Calculated properties

Calculations on KLaZr2O6 (P4/mmm) with PBE (remark: doubtful) yield a harmonic average of the effective mass of holes over crystal directions of 1.624 mₑ.
Calculations on a sheet of WS2 (+1% biaxial strain in its plane) with PBE yield a harmonic average of the effective mass of holes over crystal directions of 2.131 mₑ, a ΔE vs. the undeformed cell of 3.166 meV atom⁻¹ and an average in-plane stress (tensile positive) of 1.675 N/m.
With PBEsol, we obtain for ordered W0.5Mo0.5S1.75Se0.25 (P3m1, trigonal) (+2% (0001) biaxial strain, out-of-plane dimension fixed) (remark: doubtful: the gap is so narrow that the bands may be inverted) a harmonic average of the effective mass of holes over crystal directions of 0.763 mₑ.
Calculations on cesium sodium nickel fluoride (CsNaNiF6) (F-43m, cubic) with PBE+U (remark: doubtful) yield a harmonic average of the effective mass of holes over crystal directions of 4.810 mₑ.
Calculations on NiWO4 (P2/c) with PBE (remark: doubtful) yield a harmonic average of the effective mass of holes over crystal directions of 2.444 mₑ.
With PBE, we obtain for ordered Ba0.5Ca0.5TiO3 (Pmm2, orthorhombic) (remark: doubtful) a harmonic average of the effective mass of holes over crystal directions of 1.420 mₑ.
With PBEsol, we obtain for lead titanium tin oxide (Pb2TiSnO6) (Amm2, orthorhombic) (remark: doubtful) a harmonic average of the effective mass of holes over crystal directions of 0.625 mₑ.
Calculations on lanthanum tantalum oxide (LaTaO4) (P2/c, monoclinic) (+0.5% axial strain in the [001] direction) with WC yield a harmonic average of the effective mass of holes over crystal directions of 1.855 mₑ, a ΔE vs. the undeformed cell of 0.190 meV atom⁻¹ and an applied uniaxial stress (σ > 0 for tension) of 0.905 GPa.